With HSE06 fit to orders, we obtain for NaNiPO4 (space group Fdd2) (transition: Néel) a HSE06 Weiss constant from a fit to ordered spin states of -45 K.
With r²SCAN, we obtain for the calcium gallium tungsten telluride CaGa2WTe6 (space group P1, No. 1) a ΔH_f of -0.56 eV atom⁻¹.
Calculations on the hafnium titanium oxide HfTi3O5 (space group C2, No. 5) with r2SCAN+U yield a cell volume per atom of 11.7 Å³ per atom.
Calculations on the yttrium rhodium hydride YRh6H12 (space group R-3, No. 148) with r²SCAN yield a magnetization M of 0.00 Bohr magnetons per atom.
Calculations on Y2MgSnO6 (space group P21/c) with r²SCAN yield a G of 81 GPa and a Young's modulus of elasticity of 209 GPa.
Calculations on the scandium indium selenide Sc3InSe4 (space group Pm, No. 6) with r2SCAN+rVV10 yield a cell volume per atom of 23.2 Å³ per atom.
Calculations on the gold molybdenum nitride AuMoN (space group C2/m, No. 12) with r²SCAN yield a magnetization M of 0.00 Bohr magnetons per atom.
Calculations on the sodium molybdenum oxide Na4MoO4 (space group Cmcm, No. 63) with r²SCAN yield a G of 27 GPa and a Young's modulus of elasticity of 70 GPa.
With r²SCAN, we obtain for Ti8Tc3Ni5 (space group Pm-3m) a calculated E_g of 0.00 eV.
Calculations on TaMo2C2 (space group C2/m) with r²SCAN yield a cell volume per atom of 12.1 Å³ per atom.
Calculations on the lithium vanadium oxide LiV6O15 (space group Cm, No. 8) with r²SCAN yield a density of 3.55 g/cm³, a cohesive energy per atom of 5.79 eV atom⁻¹ and a DOS(E_F) of 0.094 per eV per atom.
With r2SCAN+U, we obtain for LiCa2Mn2Si5O14(OH) (space group P-1, No. 2) a magnetization M of 0.00 Bohr magnetons per atom.
With r2SCAN+rVV10, we obtain for Ba2SrSiO (space group Pnma, No. 62) a ΔH_f of -1.45 eV atom⁻¹.
With HSE06 fit to orders, Monte Carlo, we obtain for Mn6As2Te3 (space group Cmme, No. 67) (couplings: orders-hse06, transition: Néel, kelvin: 300) (remark: classical, and 792 K with the quantum factor) an antiferromagnetic ordering temperature T_N by HSE06 total-energy mapping of 562 K.
With r²SCAN, we obtain for the manganese copper silicide Mn3Cu4Si (space group C2, No. 5) a cell volume per atom of 12.6 Å³ per atom.
With r2SCAN+U, we obtain for SrMn(CO3)2 (space group P6_3/mmc, No. 194) a cell volume per atom of 13.6 Å³ per atom.